TbYO$_{2}$Te in P2$_{1}$/m, No. 11; r²SCAN; electric field gradient (EFG) V$_{zz}$ at yttrium nuclei 5.70 ×10²¹ V/m²; (V$_{xx}$ − V$_{yy}$)/V$_{zz}$ at the Y site 0.73; electric field gradient (EFG) V$_{zz}$ at tellurium nuclei 5.33 ×10²¹ V/m²; (V$_{xx}$ − V$_{yy}$)/V$_{zz}$ at the Te site 0.59
InZr3S6 in P21/m; r²SCAN; electric field gradient (EFG) V$_{zz}$ at indium nuclei -5.71 ×10²¹ V/m²; (V$_{xx}$ − V$_{yy}$)/V$_{zz}$ at the In site 0.21; modulus of the indium nuclear quadrupole coupling e²Qq/h 107 MHz; highest nuclear quadrupole resonance frequency of indium 17.7 MHz
AmReH$_{9}$ in P6$_{3}$/mmc, No. 194; r²SCAN; electric field gradient (EFG) V$_{zz}$ at rhenium nuclei 4.13 ×10²¹ V/m²; (V$_{xx}$ − V$_{yy}$)/V$_{zz}$ at the Re site 0.00; modulus of the rhenium nuclear quadrupole coupling e²Qq/h 194 MHz; highest nuclear quadrupole resonance frequency of rhenium 58.1 MHz
TiNbGeC in P$\bar{6}$m2, No. 187; r²SCAN; electric field gradient (EFG) V$_{zz}$ at titanium nuclei 0.93 ×10²¹ V/m²; (V$_{xx}$ − V$_{yy}$)/V$_{zz}$ at the Ti site 0.00; modulus of the titanium nuclear quadrupole coupling e²Qq/h 5.58 MHz; highest nuclear quadrupole resonance frequency of titanium 1.20 MHz; electric field gradient (EFG) V$_{zz}$ at niobium nuclei 1.73 ×10²¹ V/m²; (V$_{xx}$ − V$_{yy}$)/V$_{zz}$ at the Nb site 0.00
cubic antiperovskite Rb$_{3}$OBr; r2SCAN+rVV10; electric field gradient (EFG) V$_{zz}$ at rubidium nuclei -21.0 ×10²¹ V/m²; (V$_{xx}$ − V$_{yy}$)/V$_{zz}$ at the Rb site 0.00; modulus of the rubidium nuclear quadrupole coupling e²Qq/h 67.6 MHz; highest nuclear quadrupole resonance frequency of rubidium 33.8 MHz; electric field gradient (EFG) V$_{zz}$ at oxygen nuclei 0.00 ×10²¹ V/m²; electric field gradient (EFG) V$_{zz}$ at bromine nuclei 0.00 ×10²¹ V/m²
Mg$_{4}$AuSn$_{2}$ in Cmmm, No. 65; r²SCAN; electric field gradient (EFG) V$_{zz}$ at tin nuclei -15.9 ×10²¹ V/m²; (V$_{xx}$ − V$_{yy}$)/V$_{zz}$ at the Sn site 0.91
NbVRh in Imma, No. 74; r²SCAN; electric field gradient (EFG) V$_{zz}$ at niobium nuclei 1.05 ×10²¹ V/m²; (V$_{xx}$ − V$_{yy}$)/V$_{zz}$ at the Nb site 0.43; modulus of the niobium nuclear quadrupole coupling e²Qq/h 8.11 MHz; highest nuclear quadrupole resonance frequency of niobium 1.33 MHz; electric field gradient (EFG) V$_{zz}$ at vanadium nuclei -1.27 ×10²¹ V/m²; (V$_{xx}$ − V$_{yy}$)/V$_{zz}$ at the V site 0.90
TlAlThS$_{4}$ in P2$_{1}$/m, No. 11; r2SCAN+rVV10; electric field gradient (EFG) V$_{zz}$ at thallium nuclei 5.28 ×10²¹ V/m²; (V$_{xx}$ − V$_{yy}$)/V$_{zz}$ at the Tl site 0.62; electric field gradient (EFG) V$_{zz}$ at aluminum nuclei -1.48 ×10²¹ V/m²; (V$_{xx}$ − V$_{yy}$)/V$_{zz}$ at the Al site 0.10; modulus of the aluminum nuclear quadrupole coupling e²Qq/h 5.26 MHz; highest nuclear quadrupole resonance frequency of aluminum 1.57 MHz
HfNi$_{4}$Au in F$\bar{4}$3m, No. 216; r²SCAN; electric field gradient (EFG) V$_{zz}$ at hafnium nuclei 0.00 ×10²¹ V/m²; electric field gradient (EFG) V$_{zz}$ at nickel nuclei -1.14 ×10²¹ V/m²; (V$_{xx}$ − V$_{yy}$)/V$_{zz}$ at the Ni site 0.00; modulus of the nickel nuclear quadrupole coupling e²Qq/h 4.47 MHz; highest nuclear quadrupole resonance frequency of nickel 2.23 MHz; electric field gradient (EFG) V$_{zz}$ at gold nuclei 0.00 ×10²¹ V/m²
Hf$_{3}$Zr$_{3}$FeAl$_{2}$ in P$\bar{6}$2m, No. 189; r²SCAN; electric field gradient (EFG) V$_{zz}$ at hafnium nuclei -22.1 ×10²¹ V/m²; (V$_{xx}$ − V$_{yy}$)/V$_{zz}$ at the Hf site 0.39; modulus of the hafnium nuclear quadrupole coupling e²Qq/h 1800 MHz; highest nuclear quadrupole resonance frequency of hafnium 380 MHz; electric field gradient (EFG) V$_{zz}$ at zirconium nuclei 2.09 ×10²¹ V/m²; (V$_{xx}$ − V$_{yy}$)/V$_{zz}$ at the Zr site 0.26
YNiCu$_{11}$ in C2/m, No. 12; r²SCAN; electric field gradient (EFG) V$_{zz}$ at yttrium nuclei -1.40 ×10²¹ V/m²; (V$_{xx}$ − V$_{yy}$)/V$_{zz}$ at the Y site 0.97; electric field gradient (EFG) V$_{zz}$ at nickel nuclei 2.80 ×10²¹ V/m²; (V$_{xx}$ − V$_{yy}$)/V$_{zz}$ at the Ni site 0.99; modulus of the nickel nuclear quadrupole coupling e²Qq/h 11.0 MHz; highest nuclear quadrupole resonance frequency of nickel 6.32 MHz
Ru$_{3}$AlSi$_{2}$ in P4/mmm, No. 123; r²SCAN; electric field gradient (EFG) V$_{zz}$ at aluminum nuclei 0.58 ×10²¹ V/m²; (V$_{xx}$ − V$_{yy}$)/V$_{zz}$ at the Al site 0.00; modulus of the aluminum nuclear quadrupole coupling e²Qq/h 2.07 MHz; highest nuclear quadrupole resonance frequency of aluminum 0.621 MHz; electric field gradient (EFG) V$_{zz}$ at silicon nuclei -0.28 ×10²¹ V/m²; (V$_{xx}$ − V$_{yy}$)/V$_{zz}$ at the Si site 0.00